First-principles data

bare TiSi2 (C54) (001), reaction Hf(OtBu)4 → Hf(OtBu)3* + OtBu* (Hf(OtBu)4 = tetrakis(tert-butoxo)hafnium), surface cell area 1.57 nm² | RPBE//r2SCAN+rVV10 (remark: r2SCAN+rVV10 missed its lab check on barriers; the saddle may be that of another motion; the slab has a lower form) | activation energy from the adsorbed state 0.51 eV | transition-state energy referenced to the reactants at infinite separation 1.20 eV
Ru(PhEt)(chd) adsorbed on Ru(0001), PhEt: ethylbenzene, chd: 1,3-cyclohexadiene | rev-vdW-DF2 (remark: this method missed its lab check) | ΔE_ads (negative for stable adsorption) -1.94 eV | formation energy (reference species: Ru(s), CH4(g), H2(g)) 12.90 eV
regular network Zr-O bond near the interface of a-SiO2 with an a-ZrO2 overlayer, 2.1 Å into the amorphous ZrO2 from interface 1, total charge 0, reaction: Zr-O + H2O → Zr-OH + H-O | DFT (r2SCAN) (remark: one path at one site in one model; the bonds that change differ from those named; an end point may not be fully relaxed; may include a change elsewhere in the stack; more than one step, with one saddle converged; the path dips below its end; not checked against measurements) | E_a,rev 0.49 eV
B1 ScAs, r2SCAN-optimized geometry | LAK + Boltzmann transport with a constant relaxation time (remark: the same calculation in r2SCAN missed its lab check on Hall coefficients for a constant mean free path; the mean Hall coefficient's sign depends on the scattering that is assumed) | ordinary R_H at 295 K (low-field limit, negative if electron-like) 6.23 ×10⁻¹⁰ m³/C
clean CoSi2(111) surface with Si–Co–Si trilayer termination, Co atom (in C4CoO4; bonded to 4 C, and to Si of the surface; Co-C 1.75 to 2.02 Å, Co-surface Si 2.28 Å) of reacted Co2(CO)8 (split into 2 × C4CoO4 (on Co and Si)), adsorbed at a surface density of 0.91 × 10¹⁴ per cm² | RPBE ΔSCF on r2SCAN+rVV10 geometries (remark: not checked against measurements; other products may be lower; less sure for a transition metal in a compound) | Co 2p3/2 core-level shift relative to Co bonded to 5 C and one Co in gas-phase Co2(CO)8 after adding the work function of the adsorbate-free surface -2.37 eV
reaction Mo(N(CH3)2)2* → Mo(CH3NCH2)(N(CH3)2)* + H* on Si-terminated tetragonal MoSi2(112) | rev-vdW-DF2 (remark: this method puts whole depositions too far uphill) | reaction energy E_rxn, non-interacting separate adsorbates 0.10 eV
amorphous Si3N4 with 4.3 NH2 and 4.3 NH per nm², reaction [C5H7O2]* + Mo(C6H6)2 → [C5H7O2]Mo(C6H6)* + C6H6 at a full inhibitor layer of acetylacetone (enol) (bound by Hacac + NH2* → C5H7O2* + NH3; 3.4 per nm²), less one molecule per cell,, 1.16 nm² cell, gas at 10 Pa | transition-state theory on HSE06-D3(BJ)//r2SCAN+rVV10 (remark: not checked against measurements; a structure isn't fully relaxed; from a constrained structure, not a true saddle; its edge-sharing tetrahedra may be unusually reactive; one patch of a glass that a learned potential made; the slab has a lower form; with estimated vibrations) | log10 of the fraction of impinging molecules that react at 250 °C -14.1
gas-phase reaction CH3NHCHCH2 → CH2CHNH + CH3 | r2SCAN-D4//PBE0-D3(BJ) | enthalpy of reaction at 298 K 266.1 kJ/mol
gas-phase reaction GaMe(NH2)2 → GaMe(NH2) + NH2 | ωB97M(2)//PBE0-D3(BJ) (remark: not checked against measurements; a structure keeps a stray imaginary mode) | bond dissociation enthalpy (BDE) at 298 K 384.9 kJ/mol
AlBr2Cl* → AlBrCl* + Br* on Al/Sc-terminated Al3Sc(111) | rev-vdW-DF2 | Al-Br bond length in the transition state (breaking bond) 2.84 Å | rigid-slab imaginary frequency at the first-order saddle point, given as a positive number 47 cm⁻¹ | Bader charge on the adsorbate in the transition state (net) -0.98 e | zero-point vibrational energy correction to the forward reaction barrier -0.01 eV
TiN(111) + 1 ML O (next-layer N sites) + 1/3 ML H (on O), (cyclopentadienyl)trimethoxohafnium adsorbed, lateral cell area 0.93 nm², under 10 Pa of gas | transition-state theory on r2SCAN+rVV10 (remark: not checked against measurements; crowded by its periodic images) | log10 of the fractional coverage of physisorbed or chemisorbed intact molecules in equilibrium with the gas at 250 °C, not counting reactions -2.1
a free-standing (11-20) film of 10 cation layers cut from α (corundum, R-3c) Al2O3, indexed on a 4.8 × 4.8 × 13.0 Å cell, bare | r2SCAN+rVV10 (remark: not checked against measurements) | eff. coordination no., cation layer 1 from the surface, avg. of both faces 4.5 | eff. coordination no., cation layer 2 from the surface, avg. of both faces 5.8 | eff. coordination no., cation layer 3 from the surface, avg. of both faces 5.8 | eff. coordination no., cation layer 4 from the surface, avg. of both faces 5.8 | eff. coordination no., cation layer 5 from the surface, avg. of both faces 5.8
fluorinated monoclinic ZrO2(001), with 7.5 bridging F per nm² | HSE06//r2SCAN+rVV10 (remark: a thin slab's edges, which may be those of its other face) | valence band maximum relative to vacuum -8.91 eV | CBM energy relative to vacuum -3.35 eV
w-Ga0.75Sc0.25N:Gd with Gd at 12.5% of cation sites, 0 GPa, one Ga30Sc12Gd6N48 quasirandom supercell, spatially uniform +P to −P switching through P6_3/mmc | r2SCAN+rVV10 (remark: this method missed its lab check; real films switch at far lower fields) | intrinsic E_c from the steepest slope of the path (forward) 19.1 MV/cm | intrinsic coercive field for backward switching, from the steepest slope of the energy path 19.4 MV/cm
borophosphosilicate glass (BPSG) with 3 B and 2 P atoms per 14 Si atoms (Si28B6P4O75 cell), reaction Si-O + H2O → Si-OH + H-O of one molecule with one Si-O bond, one site chosen for a low-lying TS, d(Si–O) = 1.62 Å, ∠Si–O–Si = 144°, 4 O on the attacked Si, 2 Si on the leaving O | rev-vdW-DF2 on r2SCAN+rVV10 geometries (remark: barely checked against measurements; the glass is a bond-switching model; probably about 0.2 eV too low, to judge by coupled cluster on molecules) | E(TS) − E(free molecule) − E(empty glass) 0.46 eV | activation energy relative to the molecule's lowest-energy state next to the bond 0.89 eV
alpha-AlF3 (R-3c), interstitial Cl | G0W0@r2SCAN + r2SCAN relaxation energies (remark: a lower state may be missing; the host's gap may be too narrow; not converged with the cell's size; not checked against measurements) | trap level E_t − E_v (+1/0) 4.90 eV